Q: What does AMSET (on r2SCAN's bands) give for BaPo (space group Fm-3m)?
A: The μn (photodiode) is 33.6 cm2/V·s and the μp in the photodiode is 32.9 cm2/V·s.

Q: What does r2SCAN give for Li2Ca2Ge5O13 (space group P-1)?
A: The BTE-calculated LTC along the a axis at 300 K using r2SCAN is 1.41 W/m-K, the lattice thermal conductivity along the b axis at 300 K (BTE, r2SCAN) is 1.11 W/m-K, the κph ∥ c (300 K, BTE, r2SCAN) is 1.68 W/m-K, the phonon MFP at 50% of cumulative κL at 300 K from the Boltzmann transport equation with r2SCAN is 10.2 nm, the r2SCAN-BTE orientationally averaged lattice thermal conductivity at 300 K in the isotopically pure limit is 1.40 W/m-K and the four-phonon contribution to the total scattering rate of heat-carrying phonons at 300 K (BTE, r2SCAN) is 25.0 %.

Task: estimate the r2SCAN result for Ti2CrB2 (space group P4/mbm, No. 127).
Answer: theoretical density 5.23 g cm⁻³, ΔE vs. competing phases 42 meV per atom, atomisation energy per atom 5.70 eV per atom and electronic density of states at the Fermi level N(EF) 0.41 per eV per atom

Task: estimate the r2SCAN+U result for BaY2CoO5 (space group Imm2).
Answer: net magnetization 0.00 μB per atom

Task: estimate the r2SCAN result for a (100) slab of Sc3NS3 (space group Pnma, No. 62).
Answer: ionization energy 5.83 eV

Task: estimate the r2SCAN result for NaBa3O (space group P6_3/mmc, No. 194).
Answer: formation enthalpy -1.05 eV per atom

Q: What does r2SCAN give for a (010) slab of LuYO2(O2) (space group Cm, No. 8)?
A: The γ_surf is 1.53 J/m^2.

Q: What does r2SCAN give for MgHfIr2 (space group Fm-3m, No. 225)?
A: The bulk modulus is 203 GPa.